{"formula": "(011) pseudobrookite Sc₂TiO₅ surface", "xc": "r2SCAN meta-GGA", "surface energy [J/m²]": 1.05}
{"formula": "(122) ordered Mg₀.₅Zn₀.₅Se surface", "sg": "Pmn2₁", "xc": "r²SCAN+rVV10", "surface energy [J/m²]": 0.59}
{"formula": "(001) Ba₅AlI₄ surface", "sg": "I4/m", "xc": "r2SCAN meta-GGA", "surface energy [J/m²]": 0.26}
{"formula": "(001) AgMg₂InS₄ surface", "sg": "Cm", "case": "alt. termination", "xc": "r2SCAN meta-GGA", "surface energy [J/m²]": 0.58}
{"formula": "(100) SnAsN₃ surface", "sg": "P2₁", "xc": "r2SCAN meta-GGA", "surface energy [J/m²]": 0.95}
{"formula": "Mn3CoSi", "sg": "P213", "case": "(201) surface", "xc": "r2SCAN meta-GGA", "surface energy [J/m²]": 2.04}
{"formula": "(113̄) Mg₂Ag₅ surface", "sg": "C2/c", "xc": "r2SCAN meta-GGA", "surface energy [J/m²]": 0.97}
{"formula": "Sb2TeSe2", "sg": "C2/m", "case": "(100) surface", "xc": "r²SCAN+rVV10", "surface energy [J/m²]": 0.21}